Simulation summary

We ran binary-encounter-Bethe (BEB) theory on G0W0 levels//ωB97X-D3(BJ) on gaseous GaMe2Br (name: bromodimethylgallium) (remark: not checked against measurements) and found that its electron-impact ionisation rate coefficient for Maxwellian electrons at kT = 2 eV is 4.1e-16 m³/s, its electron-impact ionisation rate coefficient for Maxwellian electrons at kT = 3 eV is 3.3e-15 m³/s, its electron-impact ionisation rate coefficient for Maxwellian electrons at kT = 5 eV is 2.1e-14 m³/s and its electron-impact ionisation rate coefficient for Maxwellian electrons at kT = 10 eV is 1e-13 m³/s. We ran binary-encounter-Bethe (BEB) theory on G0W0 levels//ωB97X-D3(BJ) on gaseous La(OH)(OiPr)2 (name: hydroxodiisopropoxolanthanum) (remark: not checked against measurements) and found that its electron-impact ionisation rate coefficient for Maxwellian electrons at kT = 2 eV is 8.1e-16 m³/s, its electron-impact ionisation rate coefficient for Maxwellian electrons at kT = 3 eV is 6.4e-15 m³/s, its electron-impact ionisation rate coefficient for Maxwellian electrons at kT = 5 eV is 4e-14 m³/s and its electron-impact ionisation rate coefficient for Maxwellian electrons at kT = 10 eV is 2.1e-13 m³/s. When gaseous Zn(allyl) (name: (allyl)zinc) is calculated with binary-encounter-Bethe (BEB) theory on G0W0 levels//ωB97X-D3(BJ) (remark: not checked against measurements), the electron-impact ionisation rate coefficient for Maxwellian electrons at kT = 2 eV is 8.2e-16 m³/s, the electron-impact ionisation rate coefficient for Maxwellian electrons at kT = 3 eV is 4.5e-15 m³/s, the electron-impact ionisation rate coefficient for Maxwellian electrons at kT = 5 eV is 2.2e-14 m³/s and the electron-impact ionisation rate coefficient for Maxwellian electrons at kT = 10 eV is 9.3e-14 m³/s. We ran binary-encounter-Bethe (BEB) theory on G0W0 levels//ωB97X-D3(BJ) on gaseous NiCl2(py) (name: dichloro(pyridine)nickel) (remark: not checked against measurements) and found that its electron-impact ionisation rate coefficient for Maxwellian electrons at kT = 2 eV is 4.9e-16 m³/s, its electron-impact ionisation rate coefficient for Maxwellian electrons at kT = 3 eV is 4.2e-15 m³/s, its electron-impact ionisation rate coefficient for Maxwellian electrons at kT = 5 eV is 2.8e-14 m³/s and its electron-impact ionisation rate coefficient for Maxwellian electrons at kT = 10 eV is 1.5e-13 m³/s. When gaseous Ru(O2CH)2 (name: bis(formato)ruthenium) is calculated with binary-encounter-Bethe (BEB) theory on G0W0 levels//ωB97X-D3(BJ) (remark: not checked against measurements), the electron-impact ionisation rate coefficient for Maxwellian electrons at kT = 2 eV is 3.9e-16 m³/s, the electron-impact ionisation rate coefficient for Maxwellian electrons at kT = 3 eV is 3e-15 m³/s, the electron-impact ionisation rate coefficient for Maxwellian electrons at kT = 5 eV is 2e-14 m³/s and the electron-impact ionisation rate coefficient for Maxwellian electrons at kT = 10 eV is 1e-13 m³/s. When gaseous Y(OEt)3 (name: triethoxoyttrium) is calculated with binary-encounter-Bethe (BEB) theory on Hartree-Fock orbitals with an ωB97M-V threshold (remark: not checked against measurements), the electron-impact ionisation rate coefficient for Maxwellian electrons at kT = 2 eV is 5.2e-16 m³/s, the electron-impact ionisation rate coefficient for Maxwellian electrons at kT = 3 eV is 4.3e-15 m³/s, the electron-impact ionisation rate coefficient for Maxwellian electrons at kT = 5 eV is 2.9e-14 m³/s and the electron-impact ionisation rate coefficient for Maxwellian electrons at kT = 10 eV is 1.6e-13 m³/s. When gaseous ZrCl (name: zirconium monochloride) is calculated with binary-encounter-Bethe (BEB) theory on G0W0 levels//ωB97X-D3(BJ) (remark: not checked against measurements; a ground state's spin is unsure), the electron-impact ionisation rate coefficient for Maxwellian electrons at kT = 2 eV is 1.8e-15 m³/s, the electron-impact ionisation rate coefficient for Maxwellian electrons at kT = 3 eV is 8.2e-15 m³/s, the electron-impact ionisation rate coefficient for Maxwellian electrons at kT = 5 eV is 3.3e-14 m³/s and the electron-impact ionisation rate coefficient for Maxwellian electrons at kT = 10 eV is 1.1e-13 m³/s. When gaseous VO (name: vanadium monoxide) is calculated with binary-encounter-Bethe (BEB) theory on G0W0 levels//ωB97X-D3(BJ) (remark: not checked against measurements), the electron-impact ionisation rate coefficient for Maxwellian electrons at kT = 2 eV is 5.8e-16 m³/s, the electron-impact ionisation rate coefficient for Maxwellian electrons at kT = 3 eV is 3.1e-15 m³/s, the electron-impact ionisation rate coefficient for Maxwellian electrons at kT = 5 eV is 1.4e-14 m³/s and the electron-impact ionisation rate coefficient for Maxwellian electrons at kT = 10 eV is 5.4e-14 m³/s.